PbVF6 (P-1) by derived from the RPA on formation and cohesion (on r2SCAN's orbitals) => formation energy per fluorine atom in the random phase approximation -3.61 eV